Calculated properties

With HSE06 ΔSCF on r2SCAN+rVV10 geometries, we obtain for a surface Al atom (bonded to F and 2 O, and to C of the adsorbate; 1.1 Å below the adsorbate-free surface's top heavy atom) beside reacted CF2 (split into CF (on Al and O) and F (on Al)) on F-terminated amorphous Al<sub>2</sub>O<sub>3</sub> (7.2 F nm⁻²) (adsorbate coverage of 0.90 per nm²) (remark: its lab check passed, but had no case like this; one small patch, and a learned potential made the glass; the surface is metastable, as it has a lower form; other products may be lower) a core-level Al 2p3/2 binding-energy shift (relative to the substrate's own line) of -0.59 eV.
With r2SCAN ΔSCF on r2SCAN+rVV10 geometries, we obtain for a surface Al atom (bonded to F and 3 N; 1.7 Å below the adsorbate-free surface's top heavy atom; one of 3 alike) beside intact adsorbed pyridine on AlN(0001) with 0.75 F per top-layer Al atom (adsorbate coverage of 1.00 per nm²) (remark: its lab check passed, but had no case like this; the slab has an unscreened polarization field; the slab's own field lowers the top's lines by roughly 0.55 eV against the substrate's; a bond of the surface opens) a core-level Al 2p3/2 binding-energy shift (relative to the substrate's own line) of -0.29 eV and an initial-state part of the Al 2p3/2 shift (relative to the substrate's own line) of -0.68 eV.